{"formula": "RuAl", "sg": "No. 221", "case": "step kink (step edge ∥ [1-11]) on the (110) surface, unreconstructed, from the vicinal (6 5 -2) slab (kink spacing 8.6 Å, terrace width 8.0 Å), the kink type with 0.5 fewer Al atoms than bulk and terraces would give", "xc": "DFT-PBEsol", "number of missing neighbors within 3.09 Å per kink, in excess of those of the straight step": 1.33}